Compound; Space group; Functional; Mean energy of the longitudinal polar phonons [meV]
Lu5Bi3S12; P21/m; r2SCAN+rVV10; 30